First-principles data

Q: What does BEEF-vdW on rev-vdW-DF2 geometries give for an ordered monolayer of the alcohol C12H26O (R-OH → RO* + ½ H2, R = dodecyl) on clean NiAl(110) surface (remark: not checked against measurements; a small difference, which magnifies errors)?
A: The reaction energy per added molecule (on going from 3.46 to 4.33 per nm², negative if favourable) is -1.6 eV.

Task: estimate the r²SCAN+rVV10 on rev-vdW-DF2 geometries result for an ordered monolayer of the phosphonic acid C7H9O3P (R-PO(OH)2 → RPO3H* + ½ H2, R = benzyl) on (111) face of bare aluminum (remark: not checked against measurements; a thicker slab binds a little more weakly; a small difference, which magnifies errors).
Answer: reaction energy per added molecule (on going from 3.63 to 4.15 per nm², negative if favourable) -2.3 eV and reaction energy per added molecule (on going from 4.15 to 4.84 per nm², negative if favourable) -2.2 eV

Q: What does rev-vdW-DF2 give for an ordered monolayer of the alcohol C18H38O (R-OH → RO* + H*, R = octadecyl, H* on a surface anion) on clean MgO(100) surface (remark: not checked against measurements; a small difference, which magnifies errors; at one density or more, protons moved, so the layer isn't quite the equation's product)?
A: The reaction energy per added molecule (on going from 3.25 to 3.79 per nm², negative if favourable) is -1.8 eV and the reaction energy per added molecule (on going from 3.79 to 4.55 per nm², negative if favourable) is -3.0 eV.

Task: estimate the rev-vdW-DF2 result for an ordered monolayer of the thiol C18H38S (R-SH → RS* + ½ H2, R = octadecyl) on bare Ni(111) (remark: not checked against measurements; a small difference, which magnifies errors).
Answer: reaction energy per added molecule (on going from 3.85 to 4.81 per nm², negative if favourable) -3.1 eV and reaction energy per added molecule (on going from 4.81 to 5.50 per nm², negative if favourable) -3.2 eV

Task: estimate the BEEF-vdW on rev-vdW-DF2 geometries result for an ordered monolayer of the carboxylic acid C8H8O2 (R-COOH → RCOO* + H*, R = benzyl, H* on a surface anion) on uncoated wurtzite-phase ZnO (10$\bar{1}$0) (remark: not checked against measurements; a small difference, which magnifies errors).
Answer: reaction energy per added molecule (on going from 2.39 to 2.98 per nm², negative if favourable) -2.4 eV and reaction energy per added molecule (on going from 2.98 to 3.98 per nm², negative if favourable) -1.3 eV

Task: estimate the BEEF-vdW on rev-vdW-DF2 geometries result for an ordered monolayer of the sulfonic acid C8H18O3S (R-SO3H → RSO3* + H*, R = octyl, H* on a surface anion) on alpha-phase Al$_2$O$_3$ with a clean exposed (1$\bar{1}$02) plane (remark: not checked against measurements; a small difference, which magnifies errors).
Answer: reaction energy per added molecule (on going from 2.74 to 4.11 per nm², negative if favourable) -3.5 eV

Task: estimate the r²SCAN+rVV10 on rev-vdW-DF2 geometries result for an ordered monolayer of the amine C8H19N (R-NH2 → RNH2*, R = octyl) on uncoated hexagonal La$_2$O$_3$ (0001) (remark: not checked against measurements; a small difference, which magnifies errors).
Answer: reaction energy per added molecule (on going from 2.99 to 3.74 per nm², negative if favourable) -1.5 eV and reaction energy per added molecule (on going from 3.74 to 4.99 per nm², negative if favourable) -0.4 eV

Task: estimate the optB88-vdW on rev-vdW-DF2 geometries result for an ordered monolayer of the alcohol C10H5F17O (R-OH → RO* + H*, R = 1H,1H,2H,2H-perfluorodecyl, H* on a surface anion) on bare anatase TiO2(101) (remark: not checked against measurements; a small difference, which magnifies errors; at one density or more, protons moved, so the layer isn't quite the equation's product).
Answer: reaction energy per added molecule (on going from 2.07 to 2.58 per nm², negative if favourable) -2.9 eV and reaction energy per added molecule (on going from 2.58 to 3.45 per nm², negative if favourable) -2.0 eV

Q: What does optB88-vdW on rev-vdW-DF2 geometries give for an ordered monolayer of the thiol C6HF5S (R-SH → RS* + ½ H2, R = pentafluorophenyl) on (110) face of bare molybdenum (remark: not checked against measurements; a small difference, which magnifies errors; at one density or more, a packing with broken molecules is lower, so the layer may not last)?
A: The reaction energy per added molecule (on going from 2.86 to 3.58 per nm², negative if favourable) is -3.4 eV.

Task: estimate the optB88-vdW on rev-vdW-DF2 geometries result for an ordered monolayer of the phosphonic acid C11H23O3P (R-PO(OH)2 → RPO3H* + ½ H2, R = undec-10-enyl) on (100) face of bare copper (remark: not checked against measurements; a small difference, which magnifies errors).
Answer: reaction energy per added molecule (on going from 3.94 to 4.51 per nm², negative if favourable) -3.7 eV

Q: What does optB88-vdW on rev-vdW-DF2 geometries give for an ordered monolayer of C6H6O (R-OH → RO* + ½ H2, R = phenyl) on (111) face of bare rhodium (remark: not checked against measurements; a small difference, which magnifies errors; at one density or more, a ring has leant over, and binds through its carbons)?
A: The reaction energy per added molecule (on going from 3.22 to 4.02 per nm², negative if favourable) is -2.4 eV and the reaction energy per added molecule (on going from 4.02 to 4.60 per nm², negative if favourable) is 2.9 eV.

Task: estimate the rev-vdW-DF2 result for an ordered monolayer of the amine C6H7N (R-NH2 → RNH2*, R = phenyl) on bare Ru(10-10) (remark: not checked against measurements; a small difference, which magnifies errors; at one density or more, a ring has leant over, and binds through its carbons).
Answer: reaction energy per added molecule (on going from 3.49 to 4.36 per nm², negative if favourable) 0.0 eV

Q: What does optB88-vdW on rev-vdW-DF2 geometries give for an ordered monolayer of the phosphonic acid C6H7O3P (R-PO(OH)2 → RPO3H* + H*, R = phenyl, H* on a surface anion) on clean rutile GeO$_2$ (110) surface (remark: not checked against measurements; sensitive to the slab's thickness; a small difference, which magnifies errors; at one density or more, a proton has passed between the heads, so the equation gives their average form)?
A: The reaction energy per added molecule (on going from 2.80 to 3.74 per nm², negative if favourable) is -1.9 eV.

Q: What does rev-vdW-DF2 give for an ordered monolayer of the phosphonic acid C11H23O3P (R-PO(OH)2 → RPO3H* + H*, R = undec-10-enyl, H* on a surface anion) on clean monoclinic WO$_3$(001) (remark: not checked against measurements; a small difference, which magnifies errors; at one density or more, protons moved, so the layer isn't quite the equation's product)?
A: The reaction energy per added molecule (on going from 1.84 to 3.69 per nm², negative if favourable) is -2.7 eV.

Task: estimate the rev-vdW-DF2 result for an ordered monolayer of the aminosilane C15H35NSi (O-H* + R-SiMe2(NMe2) → O-SiMe2R* + HNMe2, R = undecyl) on 4H-SiC(0001):OH, with a 1:1 ratio of OH to top-layer Si atoms (remark: not checked against measurements; on the hexagonally stacked one of this polytype's two terraces; a small difference, which magnifies errors; at one density or more, the reference surface relaxed to a lower form).
Answer: reaction energy per added molecule (on going from 2.44 to 3.05 per nm², negative if favourable) -0.8 eV

Q: What does rev-vdW-DF2 give for an ordered monolayer of the thiol C4H10S (R-SH → RS* + H*, R = butyl, H* on a surface anion) on clean AlN(10$\bar{1}$0) surface (remark: not checked against measurements; a small difference, which magnifies errors)?
A: The reaction energy per added molecule (on going from 2.59 to 3.24 per nm², negative if favourable) is -3.4 eV and the reaction energy per added molecule (on going from 3.24 to 4.32 per nm², negative if favourable) is -2.9 eV.

Task: estimate the r²SCAN+rVV10 on rev-vdW-DF2 geometries result for an ordered monolayer of the phosphonic acid C11H25O4P (R-PO(OH)2 → RPO3H* + H*, R = 11-hydroxyundecyl, H* on a surface anion) on clean GaN(10$\bar{1}$0) surface (remark: not checked against measurements; a small difference, which magnifies errors; at one density or more, protons moved, so the layer isn't quite the equation's product).
Answer: reaction energy per added molecule (on going from 2.43 to 3.04 per nm², negative if favourable) -7.1 eV and reaction energy per added molecule (on going from 3.04 to 4.06 per nm², negative if favourable) -2.8 eV

Task: estimate the BEEF-vdW on rev-vdW-DF2 geometries result for an ordered monolayer of the phosphonic acid C6H6F9O3P (R-PO(OH)2 → RPO3H* + ½ H2, R = 1H,1H,2H,2H-perfluorohexyl) on bare Au(111) (remark: not checked against measurements; without the herringbone reconstruction; a small difference, which magnifies errors).
Answer: reaction energy per added molecule (on going from 2.29 to 2.75 per nm², negative if favourable) -0.5 eV and reaction energy per added molecule (on going from 2.75 to 3.43 per nm², negative if favourable) -0.4 eV

Task: estimate the r²SCAN+rVV10 on rev-vdW-DF2 geometries result for an ordered monolayer of the amine C6H7N (R-NH2 → RNH2*, R = phenyl) on clean ZrN(100) surface (remark: not checked against measurements; a small difference, which magnifies errors).
Answer: reaction energy per added molecule (on going from 3.18 to 3.82 per nm², negative if favourable) -1.2 eV and reaction energy per added molecule (on going from 3.82 to 4.77 per nm², negative if favourable) -0.4 eV

Task: estimate the r²SCAN+rVV10 on rev-vdW-DF2 geometries result for an ordered monolayer of the amine C10H6F17N (R-NH2 → RNH2*, R = 1H,1H,2H,2H-perfluorodecyl) on clean β-Ga$_2$O$_3$(010) slab (remark: not checked against measurements; the uncoated surface has a lower, rebuilt form; a small difference, which magnifies errors).
Answer: reaction energy per added molecule (on going from 1.46 to 2.91 per nm², negative if favourable) -2.4 eV

Task: estimate the rev-vdW-DF2 result for an ordered monolayer of the carboxylic acid C9H18O2 (R-COOH → RCOO* + H*, R = octyl, H* on a surface anion) on bare RuO2(110) (remark: not checked against measurements; r2SCAN+rVV10's magnetism here may be an artefact; a small difference, which magnifies errors; at one density or more, not every molecule is bonded to the surface; at one density or more, protons moved, so the layer isn't quite the equation's product; at one density or more, without spin, though the layer may be magnetic).
Answer: reaction energy per added molecule (on going from 3.40 to 5.10 per nm², negative if favourable) -1.4 eV

Task: estimate the BEEF-vdW on rev-vdW-DF2 geometries result for an ordered monolayer of the carboxylic acid C12H24O3 (R-COOH → RCOO* + ½ H2, R = 11-hydroxyundecyl) on bare Co(0001) (remark: not checked against measurements; a small difference, which magnifies errors).
Answer: reaction energy per added molecule (on going from 3.81 to 4.76 per nm², negative if favourable) -1.6 eV and reaction energy per added molecule (on going from 4.76 to 5.44 per nm², negative if favourable) -0.1 eV

Q: What does rev-vdW-DF2 give for an ordered monolayer of the carboxylic acid C13H10O2 (R-COOH → RCOO* + H*, R = biphenyl-4-yl, H* on a surface anion) on clean monoclinic HfO$_2$(001) (remark: not checked against measurements; the surface may rebuild to a lower form; a small difference, which magnifies errors; at one density or more, includes a rearrangement of the surface)?
A: The reaction energy per added molecule (on going from 2.53 to 3.79 per nm², negative if favourable) is -2.8 eV.

Q: What does optB88-vdW on rev-vdW-DF2 geometries give for an ordered monolayer of the amine C12H27N (R-NH2 → RNH2*, R = dodecyl) on (111) face of bare silver (remark: not checked against measurements; a small difference, which magnifies errors)?
A: The reaction energy per added molecule (on going from 3.97 to 4.63 per nm², negative if favourable) is -1.6 eV.

Q: What does r²SCAN+rVV10 on rev-vdW-DF2 geometries give for an ordered monolayer of the alkyne C12H5F17 (Ge-H* + R-C≡CH → Ge-CH=CHR*, R = 1H,1H,2H,2H-perfluorodecyl) on hydrogen-terminated germanium (111) surface with a single hydrogen atom on every outermost germanium atom (remark: not checked against measurements; a small difference, which magnifies errors)?
A: The reaction energy per added molecule (on going from 2.41 to 2.89 per nm², negative if favourable) is -3.8 eV and the reaction energy per added molecule (on going from 2.89 to 3.61 per nm², negative if favourable) is -2.7 eV.

Q: What does optB88-vdW on rev-vdW-DF2 geometries give for an ordered monolayer of the thiol C8H18S (R-SH → RS* + ½ H2, R = octyl) on bare β-Mo2N(001) (remark: not checked against measurements; r2SCAN+rVV10's magnetism here may be an artefact; the uncoated surface has a lower, rebuilt form; a small difference, which magnifies errors)?
A: The reaction energy per added molecule (on going from 3.69 to 5.54 per nm², negative if favourable) is -2.5 eV.

Task: estimate the BEEF-vdW on rev-vdW-DF2 geometries result for an ordered monolayer of the carboxylic acid C3H6O2 (R-COOH → RCOO* + H*, R = ethyl, H* on a surface anion) on clean rutile SnO$_2$ (110) surface (remark: not checked against measurements; sensitive to the slab's thickness; a small difference, which magnifies errors; at one density or more, not every molecule is bonded to the surface; at one density or more, protons moved, so the layer isn't quite the equation's product).
Answer: reaction energy per added molecule (on going from 3.11 to 4.66 per nm², negative if favourable) -0.7 eV

Task: estimate the optB88-vdW on rev-vdW-DF2 geometries result for an ordered monolayer of the thiol C11H25NS (R-SH → RS* + ½ H2, R = 11-aminoundecyl) on clean RuAl(110) surface (remark: not checked against measurements; r2SCAN+rVV10's magnetism here may be an artefact; a small difference, which magnifies errors).
Answer: reaction energy per added molecule (on going from 3.19 to 3.99 per nm², negative if favourable) -3.8 eV and reaction energy per added molecule (on going from 3.99 to 5.32 per nm², negative if favourable) -2.8 eV

Q: What does BEEF-vdW on rev-vdW-DF2 geometries give for an ordered monolayer of the phosphonic acid C12H27O3P (R-PO(OH)2 → RPO3H* + ½ H2, R = dodecyl) on (0001) face of bare titanium (remark: not checked against measurements; r2SCAN+rVV10's magnetism here may be an artefact; a small difference, which magnifies errors; at one density or more, without spin, though the layer may be magnetic; at one density or more, a packing that reacted further is lower, so the layer may not last)?
A: The reaction energy per added molecule (on going from 3.85 to 4.49 per nm², negative if favourable) is -4.4 eV.

Task: estimate the BEEF-vdW on rev-vdW-DF2 geometries result for an ordered monolayer of the alkene C10H20 (Si-H* + R-CH=CH2 → Si-CH2CH2R*, R = octyl) on hydrogen-terminated silicon (110) surface with a single hydrogen atom on every outermost silicon atom (remark: not checked against measurements; a small difference, which magnifies errors).
Answer: reaction energy per added molecule (on going from 3.19 to 4.79 per nm², negative if favourable) -1.5 eV

Q: What does rev-vdW-DF2 give for an ordered monolayer of the carboxylic acid C9H18O2 (R-COOH → RCOO* + ½ H2, R = octyl) on clean TiC(100) surface (remark: not checked against measurements; a small difference, which magnifies errors)?
A: The reaction energy per added molecule (on going from 3.57 to 4.29 per nm², negative if favourable) is -1.7 eV and the reaction energy per added molecule (on going from 4.29 to 5.36 per nm², negative if favourable) is -1.2 eV.